We ran r²SCAN+rVV10 on β-antimony tritelluride in C2/m, monoclinic and found that its Te 5p electron count per atom (filled states) is 4.2 and its band center ε_5p − E_F of occupied Te states is -3.27 eV.
We ran r2SCAN on ScRhIn₄Ga in P4/mmm, tetragonal and found that its Sc 3d electron count per atom (filled states) is 2.0, its band center ε_3d − E_F of occupied Sc states is -1.94 eV, its Rh 4d electron count per atom (filled states) is 8.5, its band center ε_4d − E_F of occupied Rh states is -2.67 eV, its In 5s electron count per atom (filled states) is 1.1 and its band center ε_5s − E_F of occupied In states is -6.09 eV.
When CsRb2IrF6 in Pmmn is calculated with r2SCAN, the Cs 5p electron count per atom (filled states) is 5.9, the barycentre of the filled part of the Cs 5p band referenced to the valence band edge E_v is -8.21 eV, the Rb 4p electron count per atom (filled states) is 6.0, the barycentre of the filled part of the Rb 4p band referenced to the valence band edge E_v is -10.67 eV, the Ir 5d electron count per atom (filled states) is 7.0 and the barycentre of the filled part of the Ir 5d band referenced to the valence band edge E_v is -1.78 eV.
When Y₃RhPt₂ZnIn₂ in Amm2, orthorhombic is calculated with r2SCAN, the Zn 3d electron count per atom (filled states) is 9.9, the band center ε_3d − E_F of occupied Zn states is -7.12 eV, the In 5s electron count per atom (filled states) is 1.2, the band center ε_5s − E_F of occupied In states is -6.02 eV, the In 5p electron count per atom (filled states) is 2.2 and the band center ε_5p − E_F of occupied In states is -2.77 eV.
When La₇BiS₅ in Cmcm, orthorhombic is calculated with r²SCAN+rVV10, the Bi 6p electron count per atom (filled states) is 3.6, the band center ε_6p − E_F of occupied Bi states is -2.51 eV, the S 3p electron count per atom (filled states) is 4.4 and the band center ε_3p − E_F of occupied S states is -4.60 eV.
We ran r2SCAN on PbGe₂O₆ in P-31m, trigonal and found that its Pb 6s electron count per atom (filled states) is 1.0, its barycentre of the filled part of the Pb 6s band referenced to the valence band edge E_v is -7.25 eV, its Pb 6p electron count per atom (filled states) is 0.9, its barycentre of the filled part of the Pb 6p band referenced to the valence band edge E_v is -3.79 eV, its Ge 4s electron count per atom (filled states) is 0.6 and its barycentre of the filled part of the Ge 4s band referenced to the valence band edge E_v is -7.43 eV.
When UTeO6 in P21/c is calculated with r2SCAN, the Te 5p electron count per atom (filled states) is 1.1, the barycentre of the filled part of the Te 5p band referenced to the valence band edge E_v is -5.31 eV, the O 2p electron count per atom (filled states) is 4.7 and the barycentre of the filled part of the O 2p band referenced to the valence band edge E_v is -2.19 eV.
When C₂₆H₃₂N₂O₂ in P1, triclinic is calculated with r²SCAN+rVV10, the C 2p electron count per atom (filled states) is 2.8, the barycentre of the filled part of the C 2p band referenced to the valence band edge E_v is -5.02 eV, the H 1s electron count per atom (filled states) is 0.7, the barycentre of the filled part of the H 1s band referenced to the valence band edge E_v is -5.33 eV, the O 2p electron count per atom (filled states) is 4.2 and the barycentre of the filled part of the O 2p band referenced to the valence band edge E_v is -4.75 eV.